| compound | space group | method | result |
|---|---|---|---|
| C3H5NS2 | P-1, no. 2 | r2SCAN+rVV10 | nearest neighbours (H–N) 1.03 Å; nearest neighbours (C–H) 1.09 Å; nearest neighbours (C–N) 1.32 Å; nearest neighbours (C–S) 1.68 Å |
| V2PuCaO8 | I-4m2, no. 119 | r2SCAN+U | nearest neighbours (V–O) 1.71 Å; nearest neighbours (Pu–O) 2.31 Å; nearest neighbours (Ca–O) 2.36 Å |
| PuHo2Tl3S6 | C2/m, no. 12 | r2SCAN+rVV10 | nearest neighbours (Ho–S) 2.73 Å; nearest neighbours (Pu–S) 2.79 Å; nearest neighbours (Tl–S) 3.19 Å |
| ZrPdBaS3 | P21/m, no. 11 | r²SCAN | nearest neighbours (Pd–S) 2.37 Å; nearest neighbours (Zr–S) 2.50 Å; nearest neighbours (Ba–S) 3.15 Å |
| FeMnScSi2 | I-4m2, no. 119 | r²SCAN | nearest neighbours (Si–Si) 2.32 Å; nearest neighbours (Fe–Si) 2.35 Å; nearest neighbours (Mn–Si) 2.35 Å; nearest neighbours (Sc–Si) 2.87 Å |
| CuMoO4 (copper molybdate) | Cmcm, no. 63 | r2SCAN+U | nearest neighbours (Mo–O) 1.71 Å; nearest neighbours (Cu–O) 1.99 Å |
| MgSe | Pmmn | r2SCAN+rVV10 | nearest neighbours (Mg–Se) 2.55 Å |
| Sn5InMg4 | P4/mmm, no. 123 | r²SCAN | nearest neighbours (Mg–Sn) 3.16 Å; nearest neighbours (In–In) 3.29 Å |
| Zr6Rh7Al16 | Fm-3m | r²SCAN | nearest neighbours (Rh–Al) 2.51 Å; nearest neighbours (Zr–Al) 2.87 Å |
| CdNa2GeSe4 | C2, no. 5 | r2SCAN+rVV10 | nearest neighbours (Ge–Se) 2.35 Å; nearest neighbours (Cd–Se) 2.62 Å; nearest neighbours (Na–Se) 2.78 Å |
| RbTcHCl6 | P1 | r2SCAN+rVV10 | nearest neighbours (H–Cl) 1.43 Å; nearest neighbours (Tc–Cl) 2.33 Å; nearest neighbours (Rb–Cl) 3.41 Å |
| Ag7V16O40 | Cm | r2SCAN+U | nearest neighbours (V–O) 1.62 Å; nearest neighbours (Ag–O) 2.25 Å |
| Bi5Y4Ca | Immm, no. 71 | r2SCAN+rVV10 | nearest neighbours (Y–Bi) 3.12 Å; nearest neighbours (Ca–Bi) 3.16 Å |
| Ca2BN2Cl | R-3m, no. 166 | r²SCAN | nearest neighbours (B–N) 1.34 Å; nearest neighbours (Ca–N) 2.35 Å; nearest neighbours (Ca–Cl) 3.00 Å |
| PuKCsF6 | P-31c, no. 163 | r2SCAN+U | nearest neighbours (Pu–F) 2.16 Å; nearest neighbours (K–F) 2.66 Å; nearest neighbours (Cs–F) 3.03 Å |
| RhYSb | P-62m, no. 189 | r²SCAN | nearest neighbours (Rh–Sb) 2.76 Å; nearest neighbours (Y–Rh) 2.96 Å |
| GaCuIrNi | F-43m, no. 216 | r²SCAN | nearest neighbours (Ir–Cu) 2.53 Å; nearest neighbours (Ni–Cu) 2.53 Å; nearest neighbours (Ni–Ga) 2.53 Å |
| Zn3Cu4 | Immm, no. 71 | r²SCAN | nearest neighbours (Cu–Zn) 2.54 Å |
| CuZrP | I4/mmm, no. 139 | r²SCAN | nearest neighbours (Cu–P) 2.53 Å; nearest neighbours (Zr–P) 2.65 Å |
| Zr2Pt3Al5 | Cmc21 | r²SCAN | nearest neighbours (Pt–Al) 2.50 Å; nearest neighbours (Zr–Pt) 2.70 Å; nearest neighbours (Zr–Al) 2.93 Å |
| Pd7As2Te | I4/mmm, no. 139 | r²SCAN | nearest neighbours (Pd–As) 2.47 Å; nearest neighbours (Pd–Pd) 2.89 Å; nearest neighbours (Pd–Te) 2.91 Å |
| NaBa3Ru2O9 | P63/mmc | r²SCAN | nearest neighbours (Ru–O) 1.84 Å; nearest neighbours (Na–O) 2.22 Å; nearest neighbours (Ba–O) 2.93 Å |
| PaLaCs2S4 | P2/m, no. 10 | r2SCAN+rVV10 | nearest neighbours (Pa–S) 2.80 Å; nearest neighbours (La–S) 2.90 Å; nearest neighbours (Cs–S) 3.45 Å |
| Zn2PtMgBa | Imm2, no. 44 | r²SCAN | nearest neighbours (Pt–Zn) 2.63 Å; nearest neighbours (Mg–Pt) 2.66 Å; nearest neighbours (Ba–Pt) 3.36 Å |